a-InGaZnO (In:Ga:Zn = 1:4:1), O atom (bonded to 3 Ga at 1.84 to 1.95 Å), sample 5, generated by quenching, no defect introduced by HSE06 on r2SCAN geometries (remark: such values missed their lab check; a learned potential made the glass) → quadrupole coupling C_Q of ¹⁷O 6.01 MHz
amorphous Ga-Zn oxide (Ga:Zn = 5:1), O atom (bonded to 2 Ga and 1 Zn; 3.21 Å from the defect) at an O vacancy (charge +2; the missing O was bonded to 3 Ga; nearest metals Ga at 1.7 Å, Ga at 2.4 Å, Ga at 2.7 Å, Ga at 2.9 Å and Ga at 3.2 Å) by LAK on r2SCAN geometries (remark: such values missed their lab check; a learned potential made the glass) → quadrupole coupling C_Q of ¹⁷O 5.59 MHz